Simulation summary

| Compound | Space group | System | Functional | Remark | Result |
|---|---|---|---|---|---|
| free-standing Hf0.5Zr0.5O2 slab (parent phase: polar orthorhombic Pca21, orientation: (011), cation layers: 8) | - | polar axis c, Hf and Zr in alternate planes, with 3 H2O taken up on each face and 1 × (H⁺ taken off on the positive face and H⁺ added on the negative face) per 37 Å² cell | r2SCAN+rVV10 | not checked against measurements | mean bond length of O bound to 2 cations (at the polarization's positive face) 2.01 Å; mean Bader charge of O bound to 2 cations (at the polarization's positive face) -1.28 e |
| antipolar orthorhombic (Pbca) HfO2 with Y on 3.12% of the cation sites and P on 3.12% of the cation sites | - | stress-free, one quasi-random Hf30YPO64 cell | HSE06 on r2SCAN+rVV10 geometries | not checked against measurements | highest filled level relative to the polar Pca21 phase's (aligned at the anions) 0.03 eV; lowest empty level relative to the polar Pca21 phase's (aligned at the anions) -0.14 eV |
| an O vacancy near the interface of amorphous Hf0.5Zr0.5O2 on amorphous SiO2 | - | 1.2 Å into the amorphous Hf0.5Zr0.5O2 from interface 1, total charge 0, reaction: the O vacancy + H2 → 2 H on its cations | HSE06 | one path at one site in one model; may include a change elsewhere in the stack; the start differs between HSE06 and r2SCAN; not checked against measurements | energy of the initial state relative to the neutral site alone and H2 in the gas 0.27 eV |
| bare W(110) slab | - | Si atom (bonded to 4 W of the surface) of reacted SiI4 (split into Si (on W) and 4 × I (on W)), coverage 0.88 per nm² | r2SCAN ΔSCF on r2SCAN+rVV10 geometries | its lab check passed, but had no case like this; other products may be lower | core-level Si 2p3/2 binding energy (from the Fermi level, calibrated to one measured line) 97.99 eV |
| aqueous conversion of [Fe(C3H2O4)2(H2O)2]²⁻ (octahedral, quintet, ligand bound by 4 carboxyl O) to [Fe(C3H2O4)2]²⁻ (tetrahedral, quintet, ligand bound by 4 carboxyl O) | - | balanced by liquid water; ligand, in any protonation state: malonate | PBE0-D3(BJ)/SMD//B3LYP-D4 with no outer waters | not checked against measurements | standard Gibbs energy change at 25 °C 5.4 kJ/mol |
| InP (F-43m) at a substitutional B doping level of 6.1×10²⁰ cm⁻³ (In-site dopant fraction x = 3.12%) | - | periodic array of neutral dopants, at the undoped r2SCAN+rVV10 lattice, site symmetry -43m | r2SCAN | not checked against measurements | mean nearest-neighbor distance of B 2.094 Å; displacement of B from the lattice site 0.00 Å; mean nearest-neighbor distance of the replaced atom in the undoped host 2.549 Å |
| scission of the Si–Si bond in the Si native oxide model cluster SiH(OSiH3)(SiH3)-SiH3 by aqueous HF2⁻ | - | 3 further explicit waters, etchant at 1 mol/L, associative path | r2SCAN-D4/SMD//B3LYP-D4 | this method missed its lab check | Gibbs energy barrier at 25 °C (largest rise from the reactants or any minimum reached first) 69.3 kJ/mol; log10 of the Eyring rate per bond in s⁻¹ (25 °C, 1 mol/L of etchant) 0.6 |
| [Ge(OH)6]2- + C4H6O5 = [Ge(C4H3O5)(OH)3]2- + 3 H2O (aqueous) | - | ligand, in any protonation state: L-malate | DLPNO-CCSD(T)/CBS//B3LYP-D4 plus ωB97M-V/SMD solvation with no outer waters | not checked against measurements, and ωB97M-V/SMD's mean absolute error on binding constants is 9.3 log units | log10 of the equilibrium constant at 25 °C 28.7 |
| CCHC adsorbed on the Rh(111) surface precovered with 6.0 × 10^14 N atoms/cm² | - | 1.01 nm² cell | r2SCAN+rVV10//rev-vdW-DF2 | the same calculation in rev-vdW-DF2 missed its lab check on clean surfaces; the layer has a lower arrangement that the search missed; the slab's lower magnetic state isn't used | formation energy (against CH4(g) and H2(g)) 5.08 eV; change in adsorption energy from the clean surface (positive if weaker) 0.93 eV |
| Si(100)-(2×1), with one H on each dimer atom | - | reaction Si-H* + PCl3 → Si-PCl2* + HCl (ligand exchange on a hydrogen-ended surface), 1.18 nm² cell | transition-state theory on HSE06-D3(BJ)//r2SCAN+rVV10 | not checked against measurements; a lower path may exist | log10 of the rate of crossing the barrier in s⁻¹ (from the gas at 1 Torr, per free site, 100 °C) -19.0; log10 of the rate of crossing the barrier in s⁻¹ (from the gas at 1 Torr, per free site, 200 °C) -14.6; log10 of the rate of crossing the barrier in s⁻¹ (from the gas at 1 Torr, per free site, 300 °C) -11.7; log10 of the rate of crossing the barrier in s⁻¹ (from the gas at 1 Torr, per free site, 400 °C) -9.6; log10 of the rate constant of crossing the barrier in s⁻¹ (from the adsorbed state, 100 °C) -13.0; log10 of the rate constant of crossing the barrier in s⁻¹ (from the adsorbed state, 200 °C) -7.5 |
| calcium interstitial in amorphous In2O3 | - | Fermi level at mid-gap | r2SCAN | not checked against measurements; a learned potential made the glass | most stable charge state 2 e |
| gaseous tBu-amd | - | name: the neutral radical of the N,N'-di-tert-butylacetamidinato ligand | G0W0@ωB97X-D3(BJ)//ωB97X-D3(BJ) | not checked against measurements | binding energy of occupied level 19 (counted from the highest, with levels of like energy grouped) 15.7 eV; binding energy of occupied level 20 (counted from the highest, with levels of like energy grouped) 16.1 eV; binding energy of occupied level 21 (counted from the highest, with levels of like energy grouped) 16.6 eV; binding energy of occupied level 22 (counted from the highest, with levels of like energy grouped) 18.5 eV; binding energy of occupied level 23 (counted from the highest, with levels of like energy grouped) 19.5 eV; binding energy of occupied level 24 (counted from the highest, with levels of like energy grouped) 19.6 eV |
| GeH4 on bare hex-La2O3(0001) | - | coverage 0.83 per nm², intact | r2SCAN+rVV10 | not checked against measurements | adsorption energy (negative if bound) -0.31 eV |
| bare, unpassivated (001) surface of the monoclinic polymorph of HfO2 | - | surface Hf atom (bonded to 6 O, and to F of the adsorbate; 1.0 Å below the adsorbate-free surface's top heavy atom; one of 2 alike) beside intact adsorbed MoF6, coverage 0.95 per nm² | PBEsol ΔSCF on r2SCAN+rVV10 geometries | its lab check passed, but had no case like this; the surface is metastable, as it has a lower form; partly dissociated, with a bond stretched by over 18%; at best metastable, as a reacted form is lower; a bond of the surface opens; less sure for a transition metal in a compound | core-level Hf 4f7/2 binding-energy shift (relative to the substrate's own line) 0.01 eV |
| Re | P63/mmc | free-standing 1.34 nm thick (0001) film, 6 atomic layers, 300 K, current along [11-20] | RPBE on rescaled r2SCAN geometries | not checked against measurements | ballistic conductance per width (Fermi level shifted by -0.2 eV) 24.8 G₀/nm; ballistic conductance per width (Fermi level shifted by -0.1 eV) 22.5 G₀/nm; ballistic conductance per width (Fermi level shifted by +0.1 eV) 18.0 G₀/nm; ballistic conductance per width (Fermi level shifted by +0.2 eV) 16.0 G₀/nm |
| alpha-quartz GeO2 | P3121 | interstitial Ni | HSE06 | a lower state may be missing; this method missed its lab check | highest stable charge 2 e; lowest stable charge 0.00 e |
| intermediate 3 for the HF2⁻-mediated scission of the Si–O bond in Si(OSiH3)F2–OSiH3 (model cluster for SiO2) in water | - | 4 further explicit waters, etchant at 1 mol/L, associative path; at this point: adduct | B3LYP-D4/C-PCM | - | Si-O distance (bond to the leaving group) 1.905 Å |
| zinc-blende GaAs | F-43m | interstitial N, charge 0, C2v symmetry, local vibrational mode: the 2nd highest of 3 | r2SCAN | - | share of the mode's kinetic energy (on the defect's N) 0.91; share of the mode's kinetic energy (on a Ga 1.91 Å from the defect's N, the higher in share of 2 such) 0.04; share of the mode's kinetic energy (on a Ga 1.91 Å from the defect's N, the lower in share of 2 such) 0.04; angle of the motion from a ⟨110⟩ direction (for the defect's N) 3 degrees |
| θ-Al2O3 | - | substitutional Si on the Al site, charge 0, spin 1/2, on the Al site with 4 O at a mean 1.77 Å, about C1 symmetry, nucleus: Al with 4 O at 1.77 to 1.83 Å, 2.56 Å from the atom with the most spin | PBEsol on HSE06 geometries | this charge is never the stable one | quadrupole coupling eQVzz/h of ²⁷Al 5.59 MHz; net spin on the atom (in its Voronoi cell) 0.150 electrons |
| wurtzite AlN | - | substitutional O on the N site complexed with substitutional B on the Al site, charge -1, C1 but nearly Cs symmetry, local vibrational mode: the only one, in a phonon gap | PBEsol at r2SCAN's lattice | its lab check passed, but had no case like this | harmonic wavenumber 607 cm-1 |
| ZrO2 with the monoclinic P21/c crystal structure | - | clamped to the polar phase's (011) plane at -2% biaxial strain, in its own lowest orientation | PBEsol | not checked against measurements | energy relative to the polar Pca21 film -43.5 meV per formula unit |
| bixbyite In2O3 | No. 206 | substitutional Sn on the In site complexed with substitutional N on the O site, charge 0, C1 symmetry, local vibrational mode: the only one | PBEsol at r2SCAN's lattice | its lab check passed, but had no case like this | harmonic wavenumber 686 cm-1 |
| Ga in place of one Ni atom 1.7 Å below the ferromagnetic Ni(100) surface | - | - | BEEF-vdW on rescaled rev-vdW-DF2 geometries | the same calculation in rev-vdW-DF2 missed its lab check on pure metals | substitution energy (Ga taken from gaseous GaH3 minus 3/2 H2, Ni returned to ferromagnetic solid Ni) -2.29 eV; segregation energy (from the like site 5.2 Å deep, negative if this site is favored) 0.06 eV |
| a single Co adatom on Al(111) under 3% of biaxial compression | - | - | PBEsol | not checked against measurements; the adatom is metastable, as it's lower once it enters or rearranges the surface; functionals disagree on its spin | hopping diffusion barrier in the easiest direction 0.206 eV |
| glassy LaAlO3 | - | one H2 molecule, at one cell's lowest site, centred 2.38 Å from the nearest atom of the undisturbed glass, closest contact H to O 2.18 Å | r2SCAN on r2SCAN+rVV10 geometries | not checked against measurements; a learned potential made the glass; a lower site may be missing | solution energy (from the free gas, negative if bound) 0.17 eV |
| amorphous oxide of Ga and Zn in the atomic ratio 1:5 | - | Zn atom (bonded to 4 O; 3.17 Å from the defect) at an O vacancy holding one H (charge -1; as H on metal; the missing O was bonded to 2 Ga and 1 Zn; nearest metals Ga at 1.4 Å, Ga at 1.6 Å, Zn at 1.7 Å, Zn at 3.2 Å and Zn at 3.3 Å) | HSE06 on r2SCAN geometries | such values missed their lab check; a learned potential made the glass; it may ionize in a larger cell; metals trap two of the electrons, and in HSE06 such forms are almost never as stable as charge +1 | quadrupole coupling C_Q of ⁶⁷Zn 16.3 MHz |
| the reaction Al(CH3CH(CH2)CH3)F* → Al(CH3CH(CH2)CH3)* + F* on Al-terminated NiAl(100) | - | - | RPBE//rev-vdW-DF2 | this method puts whole depositions too far uphill | reaction energy (each species adsorbed separately) -0.55 eV |
| 2D PbSnTe2 (SnS prototype), top Sn+Te, bottom Pb+Te | - | uniform polarization reversal at fixed lattice | HSE06 on r2SCAN+rVV10 geometries | not checked against measurements; not at this method's own saddle | switching barrier 3.65 meV per 4-atom cell |
| amorphous oxide of Ga and Zn in the atomic ratio 1:2 | - | Ga atom (bonded to 4 O; 2.97 Å from the defect) at an O vacancy holding one H (charge +1; as H on metal; the missing O was bonded to 2 Ga and 1 Zn; nearest metals Ga at 2.1 Å, Zn at 2.3 Å, Ga at 2.4 Å, Ga at 3.0 Å and Zn at 3.2 Å) | LAK on r2SCAN geometries | such values missed their lab check; a learned potential made the glass; includes a lasting rearrangement of the glass | quadrupole coupling C_Q of ⁷¹Ga 7.3 MHz |
| the aqueous cleavage of the Si-O bond of Si-OH at a bridgehead of the cage Si(OSiH2O)3SiH (a cluster model of SiO2) by acid hydrolysis with H3O⁺ | - | 3 further explicit waters, etchant at 1 mol/L, associative path | ωB97M-V/SMD//B3LYP-D4 | this method missed its lab check; probably too high, as the hydronium must stay beside the bond | Gibbs energy of the reactant complex relative to the separated reactants (25 °C) 34.3 kJ/mol; Gibbs energy of the intermediate relative to the separated reactants (adduct, 25 °C) 83.5 kJ/mol; Gibbs energy of the product complex relative to the separated reactants (25 °C) 41.6 kJ/mol |
| glassy Nb2O5 | - | reaction Nb-O + H2 → Nb-H + H-O of one molecule with one Nb-O bond, mean over 3 typical bonds | r2SCAN+rVV10 | this method missed its lab check on reaction energies; a learned potential made the glass; the search is unsure in glasses with a metal; reducing the cations instead may be far more favourable; at some sites the attacked bond doesn't fully break | reaction energy (from the free gas and the empty glass, negative if favourable) 1.09 eV |
| GaN | No. 186 | ordered substitutional alloy with Ge occupying 1/8 of the Ga sites, wurtzite structure, neutral Ga7GeN8 cell of symmetry P3m1, in tension along [0001], other stresses relaxed | r2SCAN | run without spin, though a magnetic state lies lower at the highest stress | shortest Ge-N distance (among the unstrained crystal's neighbours, at the highest stress) 1.93 Å; longest Ge-N distance (among the unstrained crystal's neighbours, at the highest stress) 2.55 Å; shortest Ga-N distance (among the unstrained crystal's neighbours, at the highest stress) 1.9 Å; longest Ga-N distance (among the unstrained crystal's neighbours, at the highest stress) 2.31 Å |